At the GGA-PBEsol level, the band of the O-H stretch of weakly hydrogen-bonded OH bonded to Si (one mode per cell) at the reacting site after the step O-MoCl4* + H2S → O-MoCl3(SH)* + HCl (earlier: MoCl5 binds at O-H and loses Cl as HCl) on α-cristobalite SiO2(101) with 4.9 single silanols per nm² (1.6 nm² cell) (remark: not checked against measurements; the product may have lower forms) shows an infrared intensity (per cell, field normal to the surface) of 21 km/mol.